Simulation summary

- (0001)-oriented KZrS2 surface [R-3m, rhombohedral]: r²SCAN+rVV10 surface energy 0.7 J/m²
- Ba3PdZn2 [C2/m], (40-1) surface: r2SCAN meta-GGA surface energy 0.4 J/m²
- (012)-oriented Rb2CuTaS4 surface [Fddd, orthorhombic]: r²SCAN+rVV10 surface energy 0.3 J/m²
- (11-20)-oriented NaGe3SbTe5 surface [R3m, rhombohedral]: r²SCAN+rVV10 surface energy 0.5 J/m²
- (11-21)-oriented NaGeN surface [P63mc, hexagonal]: r²SCAN+rVV10 (remark: may be polar) surface energy 1.0 J/m²
- (100)-oriented Y2Te2S surface [Fddd, orthorhombic]: r²SCAN+rVV10 surface energy 0.5 J/m²
- Pb4Zr3TiO12 (PZT 75/25) [Pm, monoclinic], (100)-oriented surface: r2SCAN meta-GGA (remark: may be polar) surface energy 1.1 J/m²
- In(OH)3 [R-3], (13-41) surface: r2SCAN meta-GGA surface energy 0.8 J/m²
- SrLu2O4 [Pnma], (100) surface: r2SCAN meta-GGA surface energy 1.2 J/m²
- (210)-oriented RbPd4S2 surface [P42/mnm, tetragonal]: r2SCAN meta-GGA surface energy 0.5 J/m²
- Nb [Pm-3n], (321) surface: r2SCAN meta-GGA surface energy 2.3 J/m²; vs measured: Nb (Im-3m): mean surface energy 2.1 J/m² (high temperature, printed temperature unit doubtful)
- (211)-oriented ZrNi4Ge2 surface [P42/mnm, tetragonal], NM calculation: r2SCAN meta-GGA surface energy 1.8 J/m²
- (100)-oriented K2FeF5 surface [C2/m, monoclinic]: r²SCAN+U surface energy 0.3 J/m²
- (001)-oriented Ta2Pd9Ag surface [I4/mmm, tetragonal]: r2SCAN meta-GGA surface energy 1.4 J/m²
- (010)-oriented Zr2I3Br surface [Pmn21, orthorhombic]: r2SCAN meta-GGA surface energy 0.2 J/m²
- (041)-oriented ScNiZn surface [Cmcm, orthorhombic], NM calculation: r²SCAN+rVV10 surface energy 1.9 J/m²
- AgInMo2O8 (silver indium molybdate) [P2/c, monoclinic], (210)-oriented surface: r2SCAN meta-GGA surface energy 0.6 J/m²
- CsI2 [I4/mmm], (116) surface: r²SCAN+rVV10 surface energy 0.2 J/m²
- (111)-oriented La2In3Sn3 surface [P4mm, tetragonal]: r2SCAN meta-GGA surface energy 0.7 J/m²
- (112)-oriented CdIn2SiN4 surface [I-42m, tetragonal]: r2SCAN meta-GGA (remark: may be polar) surface energy 2.1 J/m²
- (111)-oriented Cs8Hg7MnH8F48 surface [Cm, monoclinic]: r2SCAN meta-GGA (remark: may be polar) surface energy 0.2 J/m²
- LaNi4(AsO3)(AsO5)(AsO4) [P1, triclinic], (001)-oriented surface: r²SCAN+U+rVV10 (remark: may be polar) surface energy 1.0 J/m²
- K2Mn3F8 [Cmmm], (110) surface: r²SCAN+U surface energy 0.5 J/m²
- (010)-oriented Ba7Ca(O2)8 surface [Cm, monoclinic]: r2SCAN meta-GGA surface energy 1.0 J/m²
- (010)-oriented Ti2BN surface [Cmcm, orthorhombic]: r2SCAN meta-GGA surface energy 2.0 J/m²
- (100)-oriented MgInAlTe4 surface [I-4, tetragonal]: r2SCAN meta-GGA surface energy 0.4 J/m²
- Ag5Au4Zn2 [P2/m], (100) surface: r2SCAN meta-GGA surface energy 0.8 J/m²
- (100)-oriented KNaBi2Ti4O12 surface [Amm2, orthorhombic]: r2SCAN meta-GGA surface energy 0.8 J/m²
- (102)-oriented Ti2ZnAl surface [P4/mmm, tetragonal]: DFT (PBEsol) surface energy 1.9 J/m²
- (100)-oriented HgCdTe2 surface [P-4m2, tetragonal]: r2SCAN meta-GGA surface energy 0.2 J/m²
- (30-1)-oriented Mg2Si2As3P surface [C2, monoclinic]: r2SCAN meta-GGA surface energy 0.8 J/m²
- (221)-oriented sigma-Nb2Al surface: r2SCAN meta-GGA surface energy 2.4 J/m²